Calculated properties

1. bare (0001)-oriented α-Al$_2$O$_3$ substrate, ordered monolayer of the thiol C6H5F9S (R-SH → RS* + H*, R = 1H,1H,2H,2H-perfluorohexyl, H* on a surface anion), molecular coverage 2.04 nm⁻², 2 per periodic cell: rev-vdW-DF2 (remark: this kind of calculation missed its lab check; such changes were mostly too negative) change in work function after coating, taken as the vacuum-level step with band bending neglected 0.18 eV
2. bare Cu(111) substrate, ordered monolayer of the alkyne C14H26 (R-C≡CH → RCC* + ½ H2, R = dodecyl), molecular coverage 5.21 nm⁻², 2 per periodic cell: r2SCAN+rVV10 on rev-vdW-DF2 geometries (remark: this kind of calculation missed its lab check; such changes were mostly too negative) ΔΦ -2.02 eV